Simulation summary

The V_Si⁰ defect in Y₂PtSi (Amm2) (24-atom host supercell) was studied in AM05, where its N(E) within ~0.4 eV of EF equals 0.614 states/eV per atom.

Within MS0, In substituting for Mg in MgRh2 (Fd-3m) (1 in 8) is found to have a N(E) within ~0.4 eV of EF of 0.865 states/eV per atom.

Within MS-B86bl, Mg₃ScZr₂ (C2/m) is found to have a N(E) within ~0.4 eV of EF of 0.896 states/eV per atom.

The Sn_Si defect in BaAu₃Si (P2₁/m) (site fraction 1/6) was studied in rev-vdW-DF2, where its N(E) within ~0.4 eV of EF equals 0.364 states/eV per atom.